Within MACE-MPA-0 (machine-learned potential), a substitutional Tl impurity at the Al site in trigonal AlAu (space group P-31m, #162) (1 out of 18) is found to have a ΔE_sub of 1.1 eV.

Within rVV10, a substitutional Br impurity at the Se site (site 2 of 5) in trigonal Hf₅S₃Se₅Te₂ (space group P3m1, #156) (1 out of 15) is found to have a ΔE_sub of -0.2 eV.

Within r2SCAN, a neutral W vacancy (next to 12 Co, 1 Mo and 3 W) in NbW2MoCo8 (space group P3m1) (36-atom cell) (remark: doubtful: the cells may be in different spin or electronic states, so their differences needn't come from the stated change) is found to have a mean density of states in a window of roughly ±0.4 eV centred on E_F of 1.014 states/eV per atom, a spin polarization P close to the Fermi level of -33.12 %, a M_tot per cell of 40.37 μ_B and a largest local spin magnetic moment μ_spin of 1.741 μ_B.

tetragonal CN₄Nb₄Ta (space group I4mm, #107) was studied in SevenNet-l3i5 (machine-learned potential) (remark: without LO-TO splitting), where its highest phonon wavenumber at q = 0 (without LO–TO splitting) equals 593 cm^-1.